{"formula": "hcp Sc", "sg": "P63/mmc", "case": "(20-21) surface", "xc": "r²SCAN", "WF [eV]": 3.42, "measured": "Sc (hcp, P63/mmc): work function = 3.5 eV"}
{"formula": "InS", "sg": "Pnnm, #58", "case": "Na atom occupying an In lattice site", "xc": "the study of a defect (r2SCAN, against HSE06's band edges)", "defect formation energy (DFE) with EF at the center of the band gap, under defect-favoring growth conditions [eV]": 2.40}
{"formula": "akimotoite (MgSiO₃)", "xc": "r²SCAN", "calculated density [g/cm³]": 3.80, "E_hull (compound itself excluded from the hull) [meV/atom]": 109, "E_coh [eV/atom]": 5.94, "measured": "density = 3.8 g/cm³ (ilmenite, 298 K)"}
{"formula": "MoZrN", "sg": "P4/nmm, #129", "xc": "r2SCAN, Reuss's bound at 300 K", "Reuss bulk modulus KR at room temperature (r2SCAN) [GPa]": 249.3}